First-principles data

a-SiO₂ slab with 4.1 surface OH per nm², reaction [CHO2]* + Mo(CO)6 → [CHO2]Mo(CO)5* + CO at a full inhibitor layer of HCOOH (bound by HCOOH + OH* → CHO2* + H2O; 4.1 per nm²), surface cell area 1.45 nm², p = 10 Pa
functional: transition-state theory on HSE06-D3(BJ)//r2SCAN+rVV10
remark: not checked against measurements; from a constrained structure, not a true saddle; one patch of a glass that a learned potential made; the slab has a lower form; with estimated vibrations
log10 of the net rate per site in s⁻¹ at 150 °C, ignoring competing reactions: -10.5
log10 of the net rate per site in s⁻¹ at 250 °C, ignoring competing reactions: -8.5
log10 of the net rate per site in s⁻¹ at 350 °C, ignoring competing reactions: -7.0